Calculated properties

| Formula | Symmetry | Functional | Remark | Formation energy from the elements [eV atom⁻¹] |
|---|---|---|---|---|
| AlScPt2Ga2 | P-3m1, No. 164 | DFT-LDA | doubtful: it includes the strain energy of another functional's geometry | -0.8 |